Simulation summary

| Crystal | System | Theory | Remark | Result |
|---|---|---|---|---|
| Ce-doped tetragonal Hf0.5Zr0.5O2 (P42/nmc) with 18.8% of the cation sites substituted | σ = 0, single SQS configuration, Hf13Zr13Ce6O64 | r²SCAN+rVV10 | this method missed its lab check; the tetragonal cell is distorted, and is tetragonal only on average | ⟨ε^S⟩, static relative permittivity 33.1; lowest principal static κ at fixed strain 26.2; ε2^S (static, ε1^S ≤ ε2^S ≤ ε3^S, principal values) 31.6; maximum principal static dielectric constant, strain-clamped 41.5 |
| polar orthorhombic (Pca21) ZrO2 with Mn on 6.25% of the cation sites and compensating vacancies on 3.12% of the O sites | σ = 0, single SQS configuration, Zr30Mn2O62 | r2SCAN | - | ⟨ε^S⟩, static relative permittivity 25.4; static dielectric tensor component ε11 at fixed strain, with 1 along the long axis a 21.5; κ along b (static, fixed strain) 26.5; static dielectric constant along the polar c axis at fixed strain 28.3 |
| tetragonal (P42/nmc) ZrO2:Nd with Nd at a cation-site fraction of 12.5% and compensating V_O at an O-site fraction of 3.12% | σ = 0, single SQS configuration, Zr28Nd4O62 | r2SCAN | the same calculation in r2SCAN+rVV10 missed its lab check | ⟨ε^S⟩, static relative permittivity 39.1; lowest principal static κ at fixed strain 25.2; ε2^S (static, ε1^S ≤ ε2^S ≤ ε3^S, principal values) 40.0; maximum principal static dielectric constant, strain-clamped 52.0 |
| tetragonal (P42/nmc) HfO2 with Y on 6.25% of the cation sites and compensating vacancies on 1.56% of the O sites | clamped to the polar phase's (001) plane at -2% biaxial strain, in its own lowest orientation, one quasi-random Hf30Y2O63 cell | r2SCAN | the same calculation in r2SCAN+rVV10 missed its lab check | ⟨ε^S⟩, static relative permittivity 47.1; out-of-plane static permittivity at fixed strain, fourfold axis in plane 60.3; lowest principal static κ at fixed strain 19.9; ε2^S (static, ε1^S ≤ ε2^S ≤ ε3^S, principal values) 45.2; maximum principal static dielectric constant, strain-clamped 76.4 |
| rutile polymorph of TiO2 | (110) film clamped to the lattice of IrO2, space group Cmm2, the ideal rutile cell's axes a ≤ b, single domain at 0 K and fixed strain | PBEsol | the same calculation in r2SCAN+rVV10 missed its lab check; the cell is polar, so this may be a frozen ferroelectric's response; undoped rutile TiO2 comes out much too soft | mean static dielectric constant ε0 63.4; static dielectric constant perpendicular to the film 83.0; static dielectric constant along a 74.4; static dielectric tensor component εbb 74.4; static εr along c 41.3 |
| Zr-doped CaTiO3 perovskite (1 Zr replacing Ti per 8 f.u.) | stress-free, space group P1, pseudocubic axes a ≤ b ≤ c, single domain at 0 K and fixed strain | r²SCAN+rVV10 with PBEsol's Born charges and ε∞ | this method missed its lab check; the cell is polar, so this may be a frozen ferroelectric's response; r2SCAN+rVV10 overestimates undoped CaTiO3's permittivity | mean static dielectric constant ε0 138; static dielectric constant along a 156; static dielectric tensor component εbb 139; static εr along c 119 |
| La-doped m-Hf0.5Zr0.5O2 (P21/c), 6.25 cat% La, with 1.56% compensating O vacancies | in-plane lattice fixed to the polar phase's (001) plane at -3% biaxial strain, most stable orientation of this phase, one Hf15Zr15La2O63 special quasirandom structure | LDA | not checked against measurements | ⟨ε^S⟩, static relative permittivity 18.1; out-of-plane static dielectric constant (constant strain, long axis parallel to the film normal, twofold axis perpendicular to it) 16.1; mean optical dielectric constant 5.20; lowest principal static κ at fixed strain 15.8; ε2^S (static, ε1^S ≤ ε2^S ≤ ε3^S, principal values) 18.8; maximum principal static dielectric constant, strain-clamped 19.8 |
| polar orthorhombic (Pca21) ZrO2 with Pb on 9.38% of the cation sites and compensating vacancies on 4.69% of the O sites | stress-free, one quasi-random Zr29Pb3O61 cell | PBEsol | - | ⟨ε^S⟩, static relative permittivity 29.6; static dielectric tensor component ε11 at fixed strain, with 1 along the long axis a 24.8; κ along b (static, fixed strain) 28.5; static dielectric constant along the polar c axis at fixed strain 35.4 |
| (Al,Ga):Hf0.5Zr0.5O2, tetragonal P42/nmc, 3.12% Al plus 3.12% Ga cation-site substitution with compensating vacancies on 1.56% of O sites | σ = 0, single SQS configuration, Hf15Zr15AlGaO63 | PBEsol | the same calculation in r2SCAN+rVV10 missed its lab check; the tetragonal cell is distorted, and is tetragonal only on average; the cell is held, and may deform if free; linear only in small fields | ⟨ε^S⟩, static relative permittivity 37.7; lowest principal static κ at fixed strain 20.8; ε2^S (static, ε1^S ≤ ε2^S ≤ ε3^S, principal values) 44.8; maximum principal static dielectric constant, strain-clamped 47.5 |
| monoclinic (P21/c) Hf0.5Zr0.5O2 with N on 3.12% of the anion sites and compensating vacancies on 1.56% of the O sites | stress-free, one quasi-random Hf16Zr16O61N2 cell | r2SCAN | - | ⟨ε^S⟩, static relative permittivity 18.9; lowest principal static κ at fixed strain 16.0; ε2^S (static, ε1^S ≤ ε2^S ≤ ε3^S, principal values) 19.7; maximum principal static dielectric constant, strain-clamped 20.8 |
| HfO2 with the monoclinic P21/c structure and 6.25% cationic substitution by Si | in-plane lattice fixed to the polar phase's (001) plane at +3% biaxial strain, most stable orientation of this phase, one Hf30Si2O64 special quasirandom structure | LDA | not checked against measurements | ⟨ε^S⟩, static relative permittivity 17.3; clamped out-of-plane static permittivity, with the long and twofold axes both in the film plane 19.0; mean optical dielectric constant 4.87; lowest principal static κ at fixed strain 15.2; ε2^S (static, ε1^S ≤ ε2^S ≤ ε3^S, principal values) 17.7; maximum principal static dielectric constant, strain-clamped 19.2 |
| tetragonal (P42/nmc) ZrO2 with Y on 12.5% of the cation sites and compensating vacancies on 3.12% of the O sites | stress-free, one quasi-random Zr28Y4O62 cell | r2SCAN | the same calculation in r2SCAN+rVV10 missed its lab check | ⟨ε^S⟩, static relative permittivity 35.4; lowest principal static κ at fixed strain 29.6; ε2^S (static, ε1^S ≤ ε2^S ≤ ε3^S, principal values) 35.8; maximum principal static dielectric constant, strain-clamped 40.8 |
| Be-doped m-ZrO2 (P21/c), 9.38 cat% Be, with 4.69% compensating O vacancies | σ = 0, single SQS configuration, Zr29Be3O61 | HSE06 | - | ⟨ε^S⟩, static relative permittivity 17.9; lowest principal static κ at fixed strain 16.0; ε2^S (static, ε1^S ≤ ε2^S ≤ ε3^S, principal values) 18.6; maximum principal static dielectric constant, strain-clamped 19.2 |
| tetragonal (P42/nmc) Hf0.5Zr0.5O2:Mg with Mg at a cation-site fraction of 3.12% and compensating V_O at an O-site fraction of 1.56% | in-plane lattice fixed to the polar phase's (111) plane at +3% biaxial strain, most stable orientation of this phase, one Zr16Hf15MgO63 special quasirandom structure | r2SCAN | the same calculation in r2SCAN+rVV10 missed its lab check; the tetragonal cell is distorted, and is tetragonal only on average | ⟨ε^S⟩, static relative permittivity 37.5; static ε^S33 in the film frame, fourfold axis at ~55° to the film normal 29.4; lowest principal static κ at fixed strain 19.3; ε2^S (static, ε1^S ≤ ε2^S ≤ ε3^S, principal values) 37.3; maximum principal static dielectric constant, strain-clamped 55.9 |
| monoclinic HfO2 (P21/c) alloyed with Y and Nb at 6.25% and 6.25% of the metal sites, respectively | σ = 0, single SQS configuration, Hf28Y2Nb2O64 | HSE06 | - | ⟨ε^S⟩, static relative permittivity 18.1; lowest principal static κ at fixed strain 14.9; ε2^S (static, ε1^S ≤ ε2^S ≤ ε3^S, principal values) 18.7; maximum principal static dielectric constant, strain-clamped 20.5 |
| monoclinic (P21/c) Hf0.5Zr0.5O2 with Ti on 3.12% of the cation sites | stress-free, one quasi-random Zr16Hf15TiO64 cell | r²SCAN+rVV10 | - | ⟨ε^S⟩, static relative permittivity 19.2; lowest principal static κ at fixed strain 15.5; ε2^S (static, ε1^S ≤ ε2^S ≤ ε3^S, principal values) 20.1; maximum principal static dielectric constant, strain-clamped 21.9 |